Computed values

Compound  Space group  Case  Functional  Formation energy from the elements [eV/atom]  measured
BaCu4S3  P4/mmm  -  r2SCAN  -0.74  -
UO$_2$  Immm, No. 71  -  r2SCAN  -3.67  UO2 (Fm-3m): formation enthalpy = -270 kcal/mol (298 K)
AlTa$_3$C$_2$  P6$_3$/mmc, No. 194  -  r2SCAN  -0.64  -
Co(OH)2  P-3m1  -  r2SCAN+rVV10  -1.08  formation enthalpy = -539.7 kJ/mol (pink, 298.15 K)
PdNi$_2$O$_3$  P-3m1, No. 164  -  r2SCAN+U  -0.86  -
AuAgCs$_2$F$_6$  P4/mmm, No. 123  -  r2SCAN+rVV10  -2.01  -
Zn$_3$Si$_2$S$_7$  P4$_2$/mnm, No. 136  -  r2SCAN  -0.86  -
AuCu$_2$CsSe$_2$  C2/m, No. 12  -  PBE  -0.48  -
Be$_6$B$_2$O$_9$  C2, No. 5  -  r2SCAN  -2.80  -
GeSe$_2$O$_6$  P2$_1$/c, No. 14  -  PBE  -0.99  -
Na2CoSiO4  Pc, no. 7  -  r2SCAN+U  -2.29  -
InTeCl  P21/c  -  r2SCAN+rVV10  -0.88  -
V$_2$CrMgO$_6$  R3, No. 146  -  r2SCAN  -2.65  -
Tl2PbSb2Te5  R3m  -  r2SCAN+rVV10  -0.28  -
TaZrS$_3$  P6$_3$22, No. 182  -  r2SCAN  -1.56  -
KCsCl$_2$  Fm-3m, No. 225  -  r2SCAN0  -2.20  -
CrB4  Pnnm  -  PBE  -0.31  -
BiBa$_2$TlO$_6$  Fm-3m, No. 225  -  r2SCAN  -1.84  -
UTh$_2$O$_6$  Immm, No. 71  -  r2SCAN  -4.01  -
La4Cu3MoO12  Im-3m  -  r2SCAN  -2.40  -
Zr$_2$IBrCl$_2$  P-1, No. 2  -  r2SCAN+rVV10  -1.64  -
VFeNiO$_4$  Cm, No. 8  -  r2SCAN+U  -1.84  -
Sn$_4$In$_3$Sc$_3$  Cmmm, No. 65  -  r2SCAN  -0.40  -
CrSb2  Pnnm  -  PBE  0.05  -
Ti$_3$Mn$_4$Li$_9$O$_{16}$  P1, No. 1  -  r2SCAN  -2.51  -
K3Au3Sb2  R-3m  -  r2SCAN  -0.55  -
Ni$_2$Ba$_3$F$_{10}$  Amm2, No. 38  -  r2SCAN  -3.39  -
NiLuP  Pnma, No. 62  -  r2SCAN  -1.21  -
benitoite-type CaKP$_3$O$_9$  -  -  r2SCAN0  -2.69  -
RuVP  Pnma, No. 62  spin-paired calculation  r2SCAN  -0.75  -
CaAuBi  P63mc  -  r2SCAN  -0.77  -
FeMnBi$_2$O$_6$  Cm, No. 8  -  r2SCAN+rVV10  -1.61  -